DFT results

* In₄Te₂SeS (R3m, #160), phosphorus on the tellurium site (P_Te) (site 2 of 2), 1 in 8: HSE06+D3(BJ) computed widest band gap in the vicinity of the Fermi level 0.599 eV, computed occupied-unoccupied gap 0.000 eV
* CdVO₃ (cadmium vanadium oxide) (Pnma, #62), (100) surface, 21.4 Å film: r²SCAN electron affinity 3.5 eV